Simulation summary

In3Ga5Se5S3 (P3m1), at 4 GPa / HSE06+D3(BJ) / min. optical phonon freq. at Γ (imag. as negative) 21.89 cm-1